Computed values

crystal; case; functional; mean Rh-O bond length [Å]; shortest intermolecular C-H contact [Å]; shortest intermolecular O-H contact [Å]; shortest intermolecular H-H contact [Å]
solid Rh(C7H9O2)3 (C7H9O2 has SMILES CC(=O)C1=C([O-])CCC1); molecular crystal, space group P21/c, 4 formula units per primitive cell, hypothetical packing copied from the Al analogue; rev-vdW-DF2; 2.012; 2.49; 2.24; 2.11